Simulation summary

r2SCAN+rVV10 gives Mn2PtSe6 in C2/m (at 600 K) an a-axis κ_ph within one 100 nm crystallite of 2.8 W m⁻¹ K⁻¹, a phonon thermal conductivity in the b direction inside one 100 nm grain of 9.7 W m⁻¹ K⁻¹ and a single-grain lattice thermal conductivity κ_l (c axis, 100 nm grain) of 2.1 W m⁻¹ K⁻¹.

r²SCAN gives Ba3Cu3Sc4O12 in I4/mcm (at 600 K) an a-axis κ_ph within one 100 nm crystallite of 1.3 W m⁻¹ K⁻¹, a phonon thermal conductivity in the b direction inside one 100 nm grain of 1.3 W m⁻¹ K⁻¹ and a single-grain lattice thermal conductivity κ_l (c axis, 100 nm grain) of 1.6 W m⁻¹ K⁻¹.

r2SCAN+rVV10 predicts that Ga₄GeSb₂Se in I4̄2m, no. 121 (at a temperature of 600 K) has an a-axis κ_ph within one 100 nm crystallite of 2.9 W m⁻¹ K⁻¹, a phonon thermal conductivity in the b direction inside one 100 nm grain of 2.9 W m⁻¹ K⁻¹ and a single-grain lattice thermal conductivity κ_l (c axis, 100 nm grain) of 2.5 W m⁻¹ K⁻¹.

r2SCAN+rVV10 gives Ba2SrIn2As4 in C2/m (at 300 K) an a-axis κ_ph within one 100 nm crystallite of 0.97 W m⁻¹ K⁻¹, a phonon thermal conductivity in the b direction inside one 100 nm grain of 1.8 W m⁻¹ K⁻¹ and a single-grain lattice thermal conductivity κ_l (c axis, 100 nm grain) of 0.88 W m⁻¹ K⁻¹.

r²SCAN gives the bismuth scandium iridium oxide BiSc₂IrO₈ in Cmmm, no. 65 (at a temperature of 300 K) an a-axis κ_ph within one 100 nm crystallite of 8.5 W m⁻¹ K⁻¹, a phonon thermal conductivity in the b direction inside one 100 nm grain of 7.3 W m⁻¹ K⁻¹ and a single-grain lattice thermal conductivity κ_l (c axis, 100 nm grain) of 15 W m⁻¹ K⁻¹.

r2SCAN+rVV10 predicts that GaSiPS in P3m1, no. 156 (at a temperature of 300 K) has an a-axis κ_ph within one 100 nm crystallite of 24 W m⁻¹ K⁻¹, a phonon thermal conductivity in the b direction inside one 100 nm grain of 24 W m⁻¹ K⁻¹ and a single-grain lattice thermal conductivity κ_l (c axis, 100 nm grain) of 1.0 W m⁻¹ K⁻¹.

r²SCAN gives Ca₂SF₂ in P3̄m1, no. 164 (at a temperature of 300 K) an a-axis κ_ph within one 100 nm crystallite of 4.9 W m⁻¹ K⁻¹, a phonon thermal conductivity in the b direction inside one 100 nm grain of 4.9 W m⁻¹ K⁻¹ and a single-grain lattice thermal conductivity κ_l (c axis, 100 nm grain) of 6.0 W m⁻¹ K⁻¹.

r2SCAN+rVV10 predicts that In7S10 in R32 (at 600 K) has an a-axis κ_ph within one 100 nm crystallite of 0.42 W m⁻¹ K⁻¹, a phonon thermal conductivity in the b direction inside one 100 nm grain of 0.42 W m⁻¹ K⁻¹ and a single-grain lattice thermal conductivity κ_l (c axis, 100 nm grain) of 0.69 W m⁻¹ K⁻¹.

r²SCAN gives the strontium platinum oxide SrPt₂O₆ in P3̄1m, no. 162 (at a temperature of 600 K) (remark: metallic, and in good metals electrons carry most of the heat; the lattice part leaves out scattering by electrons, so may be too high) an a-axis κ_ph within one 100 nm crystallite of 3.7 W m⁻¹ K⁻¹, a phonon thermal conductivity in the b direction inside one 100 nm grain of 3.7 W m⁻¹ K⁻¹ and a single-grain lattice thermal conductivity κ_l (c axis, 100 nm grain) of 1.3 W m⁻¹ K⁻¹.

r2SCAN+rVV10 gives In₆Se₃S₂ in R3̄m, no. 166 (at a temperature of 300 K) (remark: metallic, and in good metals electrons carry most of the heat; the lattice part leaves out scattering by electrons, so may be too high) an a-axis κ_ph within one 100 nm crystallite of 0.76 W m⁻¹ K⁻¹, a phonon thermal conductivity in the b direction inside one 100 nm grain of 0.76 W m⁻¹ K⁻¹ and a single-grain lattice thermal conductivity κ_l (c axis, 100 nm grain) of 0.38 W m⁻¹ K⁻¹.

r²SCAN gives HgGa4P4Se in R3m (at 300 K) an a-axis κ_ph within one 100 nm crystallite of 4.8 W m⁻¹ K⁻¹, a phonon thermal conductivity in the b direction inside one 100 nm grain of 4.8 W m⁻¹ K⁻¹ and a single-grain lattice thermal conductivity κ_l (c axis, 100 nm grain) of 0.96 W m⁻¹ K⁻¹.

r2SCAN+rVV10 gives the magnesium gallium tin arsenide MgGa₂SnAs₄ in I4̄2m, no. 121 (at a temperature of 300 K) an a-axis κ_ph within one 100 nm crystallite of 6.7 W m⁻¹ K⁻¹, a phonon thermal conductivity in the b direction inside one 100 nm grain of 6.7 W m⁻¹ K⁻¹ and a single-grain lattice thermal conductivity κ_l (c axis, 100 nm grain) of 5.7 W m⁻¹ K⁻¹.

r²SCAN gives Be₂SnSiP₄ in I4̄, no. 82 (at a temperature of 600 K) an a-axis κ_ph within one 100 nm crystallite of 8.1 W m⁻¹ K⁻¹, a phonon thermal conductivity in the b direction inside one 100 nm grain of 8.1 W m⁻¹ K⁻¹ and a single-grain lattice thermal conductivity κ_l (c axis, 100 nm grain) of 6.2 W m⁻¹ K⁻¹.

r2SCAN+rVV10 predicts that CuGaI₃Br in P1, no. 1 (at a temperature of 300 K) has an a-axis κ_ph within one 100 nm crystallite of 0.57 W m⁻¹ K⁻¹, a phonon thermal conductivity in the b direction inside one 100 nm grain of 0.50 W m⁻¹ K⁻¹ and a single-grain lattice thermal conductivity κ_l (c axis, 100 nm grain) of 0.80 W m⁻¹ K⁻¹.

r²SCAN gives Zn2GeSiAs4 in I-42m (at 600 K) an a-axis κ_ph within one 100 nm crystallite of 5.7 W m⁻¹ K⁻¹, a phonon thermal conductivity in the b direction inside one 100 nm grain of 5.7 W m⁻¹ K⁻¹ and a single-grain lattice thermal conductivity κ_l (c axis, 100 nm grain) of 4.2 W m⁻¹ K⁻¹.

r2SCAN+U gives orthorhombic CrVO4 in Cmcm (at 600 K) an a-axis κ_ph within one 100 nm crystallite of 8.7 W m⁻¹ K⁻¹, a phonon thermal conductivity in the b direction inside one 100 nm grain of 7.9 W m⁻¹ K⁻¹ and a single-grain lattice thermal conductivity κ_l (c axis, 100 nm grain) of 9.3 W m⁻¹ K⁻¹.

r2SCAN+rVV10 predicts that Ca5SnSe6 in C2/m (at 600 K) has an a-axis κ_ph within one 100 nm crystallite of 1.8 W m⁻¹ K⁻¹, a phonon thermal conductivity in the b direction inside one 100 nm grain of 1.6 W m⁻¹ K⁻¹ and a single-grain lattice thermal conductivity κ_l (c axis, 100 nm grain) of 1.8 W m⁻¹ K⁻¹.

r²SCAN gives corundum-type Rh₂O₃ (at a temperature of 300 K) an a-axis κ_ph within one 100 nm crystallite of 27 W m⁻¹ K⁻¹, a phonon thermal conductivity in the b direction inside one 100 nm grain of 27 W m⁻¹ K⁻¹ and a single-grain lattice thermal conductivity κ_l (c axis, 100 nm grain) of 25 W m⁻¹ K⁻¹.

r2SCAN+U gives CrSbO₄ in Cmmm, no. 65 (at a temperature of 300 K) an a-axis κ_ph within one 100 nm crystallite of 20 W m⁻¹ K⁻¹, a phonon thermal conductivity in the b direction inside one 100 nm grain of 17 W m⁻¹ K⁻¹ and a single-grain lattice thermal conductivity κ_l (c axis, 100 nm grain) of 39 W m⁻¹ K⁻¹.

r²SCAN predicts that the samarium scandium oxide SmScO₃ in Pnma, no. 62 (at a temperature of 300 K) has an a-axis κ_ph within one 100 nm crystallite of 2.9 W m⁻¹ K⁻¹, a phonon thermal conductivity in the b direction inside one 100 nm grain of 2.9 W m⁻¹ K⁻¹ and a single-grain lattice thermal conductivity κ_l (c axis, 100 nm grain) of 3.0 W m⁻¹ K⁻¹.

r²SCAN gives Cd2SnSiP4 in I-4 (at 600 K) an a-axis κ_ph within one 100 nm crystallite of 2.3 W m⁻¹ K⁻¹, a phonon thermal conductivity in the b direction inside one 100 nm grain of 2.3 W m⁻¹ K⁻¹ and a single-grain lattice thermal conductivity κ_l (c axis, 100 nm grain) of 2.0 W m⁻¹ K⁻¹.

r2SCAN+rVV10 predicts that the strontium gallium phosphide Sr₃GaP₃ in Cmce, no. 64 (at a temperature of 600 K) has an a-axis κ_ph within one 100 nm crystallite of 0.99 W m⁻¹ K⁻¹, a phonon thermal conductivity in the b direction inside one 100 nm grain of 1.0 W m⁻¹ K⁻¹ and a single-grain lattice thermal conductivity κ_l (c axis, 100 nm grain) of 1.0 W m⁻¹ K⁻¹.

r2SCAN+rVV10 gives Pb₂CdO₂Br₂ in C2/m, no. 12 (at a temperature of 300 K) an a-axis κ_ph within one 100 nm crystallite of 1.9 W m⁻¹ K⁻¹, a phonon thermal conductivity in the b direction inside one 100 nm grain of 2.4 W m⁻¹ K⁻¹ and a single-grain lattice thermal conductivity κ_l (c axis, 100 nm grain) of 1.1 W m⁻¹ K⁻¹.

r2SCAN+rVV10 predicts that Ba₆TeSe₂S₃ in C2/m, no. 12 (at a temperature of 300 K) has an a-axis κ_ph within one 100 nm crystallite of 2.0 W m⁻¹ K⁻¹, a phonon thermal conductivity in the b direction inside one 100 nm grain of 2.3 W m⁻¹ K⁻¹ and a single-grain lattice thermal conductivity κ_l (c axis, 100 nm grain) of 2.1 W m⁻¹ K⁻¹.

r²SCAN predicts that MgZn4O5 in P3m1 (at 300 K) has an a-axis κ_ph within one 100 nm crystallite of 20 W m⁻¹ K⁻¹, a phonon thermal conductivity in the b direction inside one 100 nm grain of 20 W m⁻¹ K⁻¹ and a single-grain lattice thermal conductivity κ_l (c axis, 100 nm grain) of 7.8 W m⁻¹ K⁻¹.

r2SCAN+U predicts that the strontium chromium oxide Sr₃Cr₂O₆ in I4/mmm, no. 139 (at a temperature of 300 K) has an a-axis κ_ph within one 100 nm crystallite of 4.8 W m⁻¹ K⁻¹, a phonon thermal conductivity in the b direction inside one 100 nm grain of 4.8 W m⁻¹ K⁻¹ and a single-grain lattice thermal conductivity κ_l (c axis, 100 nm grain) of 2.3 W m⁻¹ K⁻¹.

r2SCAN+U gives Li2Fe(SO4)2 in P21/c (at 300 K) an a-axis κ_ph within one 100 nm crystallite of 2.3 W m⁻¹ K⁻¹, a phonon thermal conductivity in the b direction inside one 100 nm grain of 1.8 W m⁻¹ K⁻¹ and a single-grain lattice thermal conductivity κ_l (c axis, 100 nm grain) of 2.2 W m⁻¹ K⁻¹.

r²SCAN gives the calcium hafnium sulfide Ca₂HfS₄ in Cmmm, no. 65 (at a temperature of 600 K) an a-axis κ_ph within one 100 nm crystallite of 1.7 W m⁻¹ K⁻¹, a phonon thermal conductivity in the b direction inside one 100 nm grain of 1.6 W m⁻¹ K⁻¹ and a single-grain lattice thermal conductivity κ_l (c axis, 100 nm grain) of 3.4 W m⁻¹ K⁻¹.

r2SCAN+rVV10 predicts that GaGeAsSe in P3m1, no. 156 (at a temperature of 300 K) has an a-axis κ_ph within one 100 nm crystallite of 12 W m⁻¹ K⁻¹, a phonon thermal conductivity in the b direction inside one 100 nm grain of 12 W m⁻¹ K⁻¹ and a single-grain lattice thermal conductivity κ_l (c axis, 100 nm grain) of 0.97 W m⁻¹ K⁻¹.

r²SCAN predicts that Rh2O3(II)-type Ga₂O₃ (at a temperature of 600 K) has an a-axis κ_ph within one 100 nm crystallite of 4.0 W m⁻¹ K⁻¹, a phonon thermal conductivity in the b direction inside one 100 nm grain of 4.2 W m⁻¹ K⁻¹ and a single-grain lattice thermal conductivity κ_l (c axis, 100 nm grain) of 4.1 W m⁻¹ K⁻¹.

r²SCAN predicts that langasite-type Sr₃Ga₃TaSi₂O₁₄ (at a temperature of 600 K) has an a-axis κ_ph within one 100 nm crystallite of 1.1 W m⁻¹ K⁻¹, a phonon thermal conductivity in the b direction inside one 100 nm grain of 1.1 W m⁻¹ K⁻¹ and a single-grain lattice thermal conductivity κ_l (c axis, 100 nm grain) of 1.4 W m⁻¹ K⁻¹.

r2SCAN+U gives the lithium manganese oxide Li₃MnO₄ in Pmn2₁, no. 31 (at a temperature of 300 K) an a-axis κ_ph within one 100 nm crystallite of 10 W m⁻¹ K⁻¹, a phonon thermal conductivity in the b direction inside one 100 nm grain of 7.3 W m⁻¹ K⁻¹ and a single-grain lattice thermal conductivity κ_l (c axis, 100 nm grain) of 13 W m⁻¹ K⁻¹.